With r2SCAN+rVV10 on rescaled rev-vdW-DF2 geometries, we obtain for Zr in place of one Ru atom 4.4 Å below the Ru(10-11) surface (remark: the same calculation in rev-vdW-DF2 missed its lab check on pure metals) a Zr_Ru defect formation energy with chemical potentials from solid Zr and solid Ru of -0.44 eV. Calculations on the gas-phase ligand exchange Si(CH3)3(N(CH3)2) + GeH4 → SiH(CH3)2(N(CH3)2) + GeH3CH3 with PBE0-D3(BJ)//ωB97X-D3(BJ) (remark: not checked against measurements) yield a Δ‡H at 298 K (singlet PES, referenced to separated reactants) of 301.3 kJ mol⁻¹. Calculations on Ga on Ti's site in rutile TiO2 in P42/mnm with DD-RSH-CAM (remark: a charge may not be stable; this method missed its lab check) yield a donor level (+/0) above Ev of 0.88 eV. With HSE06, we obtain for K on Al's site in AlSb in F-43m (remark: not converged with the cell's size; spin-orbit coupling matters here, and is left out) an acceptor level (0/-) above Ev of 0.52 eV and an acceptor level (0/-) below Ec of 1.24 eV. Calculations on Al incorporated on the Zr sublattice next to a vacant O site in m-zirconium dioxide (charge 0, spin 1/2, on the O site with 3 Zr at a mean 2.09 Å, about C1 symmetry, nucleus: Zr with 6 O at 2.04 to 2.29 Å, 3.45 Å from the atom with the most spin) with r2SCAN on HSE06 geometries (remark: hardly checked against measurements for such a metal; much of the isotropic part may be the PAW potential's error; the isotropic part is numerically unsure by about 3 MHz; the orbital term is left out, and may be large; the isotropic part lacks core polarization; in a test radical the isotropic part was over 25% off the all-electron value) yield an isotropic component of the ⁹¹Zr hyperfine tensor of -52.5 MHz. Calculations on a freestanding (010)-oriented HfO₂ thin film 6 cation layers thick, cut from the ferroelectric orthorhombic Pca2_1 phase (polar axis c, 2×1 cell, bare, doped with 2 Y for Hf and 1 O vacancy per 53 Å² cell, dopants in the outermost cation layer at the face with the higher vacuum level before doping) with r2SCAN+rVV10 (remark: not checked against measurements) yield a mean change on doping in the bond vectors of cation layer 1, counted from the face with the higher vacuum level before doping of 0.68 angstrom, a mean change on doping in the bond vectors of cation layer 2, counted from the face with the higher vacuum level before doping of 0.26 angstrom, a mean change on doping in the bond vectors of cation layer 3, counted from the face with the higher vacuum level before doping of 0.10 angstrom, a mean change on doping in the bond vectors of cation layer 4, counted from the face with the higher vacuum level before doping of 0.02 angstrom, a mean change on doping in the bond vectors of cation layer 5, counted from the face with the higher vacuum level before doping of 0.01 angstrom and a mean change on doping in the bond vectors of cation layer 6, counted from the face with the higher vacuum level before doping of 0.00 angstrom. Calculations on Ga incorporated on the Si sublattice next to Ga incorporated on the Si sublattice in 4H-silicon carbide (ground-state configuration in each charge state) with DD-r2SCAN (remark: the pair may not be bound; not checked against measurements) yield a double acceptor level (-/2-) above Ev of 1.24 eV, a dε(-1/-2)/dP, referenced to the VBM of 4 meV/GPa and a pressure coefficient of EC − ε(-1/-2) of -1 meV/GPa. With PBEsol on HSE06 geometries, we obtain for Co incorporated on the Al sublattice in wurtzite aluminum nitride in P6₃mc (charge -2, spin 1, about C1 symmetry, nucleus: Co with 4 N at 2.06 to 2.14 Å, part of the defect and with the most spin) an atomic spin population (Voronoi partitioning) of 1.833 electrons. With HSE06 (partly with r2SCAN force constants) + T-matrix and Boltzmann transport, we obtain for Cr on Al's site in zinc-blende AlP in F-43m (charge +1, 2 unpaired electrons, no free-carrier scattering, 1e20 defects/cm³) (remark: the same calculation in r2SCAN missed its lab check on dopants that give free carriers; the defect's scattering is probably a little low; leaves out scattering by the defect's spin or reorientation) a lattice thermal conductivity at 300 K with defect scattering from force-constant changes only of 76.9 W/mK. With B3LYP-D4/C-PCM, we obtain for the first intermediate in the aqueous oxidation of the Ga-As bond of Ga(OH)2(H2O)-AsH2 (a cluster model of GaAs) by H2O2 (1 further explicit water, etchant at 1 mol/L, multistep oxidation; at this point: with the bond whole and a new group other than water on the metal) a gallium–arsenic separation along the bond to the leaving group of 2.419 angstrom. Calculations on the etch step (*O)3Si(OH) + HF(g) → (*O)2SiF(OH) + *OH (HF breaking the Si-O back bond, with a neighbouring group of the surface as the proton's relay) on α-quartz SiO2(10-10) with 7.6 vicinal silanols per nm² (1.31 nm² cell) with HSE06-D3(BJ)//r2SCAN+rVV10 with a ωB97M-V cluster correction (remark: not checked against measurements) yield an initial-state adsorption energy Ead (negative for binding) of -0.63 eV and a ΔE_rxn from isolated reactants to product of -0.09 eV. Calculations on bond scission in RhH(PF₃)₄* to give RhH(PF₃)₃* and PF₃* on Rh(111) with a pre-existing NH adlayer of density 5.7 nm⁻² (lateral cell area: 1.57 nm²) with rev-vdW-DF2 yield a r(Rh···P) of the scissile bond in the transition structure of 2.79 angstrom, a magnitude of the imaginary frequency at the transition state in the rigid-slab approximation of 109 1/cm, a Bader charge on the adsorbate in the transition state (net) of -0.83 e and a zero-point energy contribution to the forward activation barrier of -0.01 eV. With RPBE on rescaled r2SCAN geometries, we obtain for a self-supporting film (orientation (001), thickness 1.14 nm) of TaP (tantalum phosphide) in I4₁md (non-symmetric slab, 8 layers of atoms, tantalum-terminated upper face decorated with ordered oxygen adatoms at an areal density of 9 nm⁻²) a DOS at EF per conductor atom of 0.243 states/(eV atom). With G0W0@ωB97X-D3(BJ)//ωB97X-D3(BJ), we obtain for gaseous SnO(OH)2 (name: dihydroxooxotin) (remark: not checked against measurements) an electron binding energy of occupied level 2, numbered downward from the highest with degenerate levels taken together of 12.1 eV, an electron binding energy of occupied level 3, numbered downward from the highest with degenerate levels taken together of 12.7 eV, an electron binding energy of occupied level 4, numbered downward from the highest with degenerate levels taken together of 13.4 eV, an electron binding energy of occupied level 5, numbered downward from the highest with degenerate levels taken together of 13.5 eV, an electron binding energy of occupied level 6, numbered downward from the highest with degenerate levels taken together of 14.7 eV and an electron binding energy of occupied level 7, numbered downward from the highest with degenerate levels taken together of 17.5 eV. With HSE06 on r2SCAN+rVV10 geometries, we obtain for Be-substituted wurtzite ZnO (4 Be replacing Zn, 16 formula units) (single SQS, zero stress, space group P1) (remark: not checked against measurements; the wurtzite cell's phonons weren't tested) a calculated band gap Eg of 3.40 eV. Calculations on S on As's site with added H near the interface of Al2O3 on As-terminated In0.5Ga0.5As(001) (4.0 Å into the In0.5Ga0.5As from interface 1, the upper As-terminated (001) face of In0.5Ga0.5As against Al2O3) with HISS (remark: one site in one model; a metastable level in HSE06; its depth differs with its charge; the same calculation in HSE06 missed its lab check) yield a thermodynamic charge transition level ε(+2/+1) referenced to the In₀.₅Ga₀.₅As valence band maximum of 0.82 eV. With harmonic transition-state theory on r2SCAN+rVV10//rev-vdW-DF2, we obtain for the reaction MoCp2Cl2* → Mo(cyclo[CCHCHCHCH])CpCl2* + H* on Mo(110) precovered with 1.7 (Cp) per nm² (1.75 nm² cell) (remark: the same calculation in rev-vdW-DF2 missed its lab check on clean surfaces' barriers; the barrier may be too low, as DFT didn't follow the whole path; any barrier to entering the layer is left out; may be too fast, as any rise to the separated fragments isn't counted) a log₁₀ of the reaction probability per gas-surface collision at 300 °C, without blocking by the layer of 0.0. Calculations on a Ga atom (bonded to 4 O; 2.94 Å from the defect) at interstitial H (charge -1; as H on metal; nearest metals Zn at 1.6 Å, In at 2.4 Å, Ga at 2.9 Å, In at 3.0 Å and In at 3.0 Å) in amorphous indium gallium zinc oxide with an atomic ratio of In:Ga:Zn = 4:1:1 with LAK on r2SCAN geometries (remark: such values missed their lab check; a learned potential made the glass; usually not the lowest form at this charge) yield a ⁷¹Ga quadrupolar coupling constant C_Q of 32.4 MHz. Calculations on an In atom (bonded to 5 O; 3.69 Å from the defect) at an O vacancy holding two H (charge +2; as one H on metal and a hydroxyl; the missing O was bonded to 3 In and 1 Ga; nearest metals In at 2.1 Å, In at 2.2 Å, Ga at 2.4 Å, In at 2.4 Å and Ga at 3.7 Å) in amorphous indium gallium zinc oxide with an atomic ratio of In:Ga:Zn = 3:2:1 with LAK on r2SCAN geometries (remark: such values missed their lab check, which had only other elements; a learned potential made the glass) yield a nuclear quadrupole interaction constant C_Q(¹¹⁵In) of 311 MHz. Calculations on the band of the antisymmetric Al-O stretch of OH bonded to three Al (mixed with the bend of OH bonded to Al; motion of the slab's own bonds; 9 modes per cell) on α-Al₂O₃(0001) (hydroxylated, terminal OH: 5.1 nm⁻², bridging OH: 5.1 nm⁻²) (A_cell = 1.4 nm²) with rev-vdW-DF2 yield a mean internuclear distance r of the bonds taking part in the stretch of 1.855 angstrom. With HSE06, we obtain for Al incorporated on the Zr sublattice next to W incorporated on the Hf sublattice in HfZrO₄ (HZO) in Pc (polar orthorhombic phase, Hf and Zr in alternate (001) planes, charge 0, spin 1/2, about C1 symmetry, nucleus: Hf with 7 O at 2.06 to 2.30 Å, 3.44 Å from the atom with the most spin) (remark: hardly checked against measurements for such a metal; the isotropic part lacks core polarization) an isotropic component of the ¹⁷⁷Hf hyperfine tensor of 16.5 MHz and a ¹⁷⁷Hf dipolar HFC A_dip (A∥ = A_iso + 2A_dip) of 0.90 MHz. Calculations on Nb impurity in MoP (molybdenum phosphide) in P6̄m2 (element-rich limits at μi = μi(pure element) or where a vacancy formation energy reaches zero, other compounds neglected) with optB86b-vdW on r2SCAN geometries (remark: not checked against measurements) yield a Mo-rich equilibrium activation enthalpy of interstitial diffusion, with its most stable site as the zero of energy of 8.48 eV and a P-rich equilibrium activation enthalpy of interstitial diffusion, with its most stable site as the zero of energy of 9.85 eV. With HSE06, we obtain for the In–vacancy pair in diamond-cubic germanium (at the measured lattice, charge -2, spin 1/2, about C2h symmetry, nucleus: Ge with 3 Ge at 2.45 to 2.50 Å and 1 In at 2.86 Å, with the most spin, mean of 4 alike) (remark: probably depends on the cell's size; sensitive to the k-mesh; the isotropic part lacks core polarization) a ⁷³Ge Fermi contact hyperfine interaction of -57.3 MHz and a ⁷³Ge dipolar hyperfine constant T (A∥ = a_iso + 2T) of -5.36 MHz. Calculations on substitutional Zr on one Si site 4.2 Å below the Si-terminated TaSi₂(101̄2) surface with RPBE on rescaled rev-vdW-DF2 geometries (remark: the same calculation in rev-vdW-DF2 missed its lab check on pure metals) yield a Zr_Si defect formation energy with chemical potentials from solid Zr and solid Si of 1.77 eV.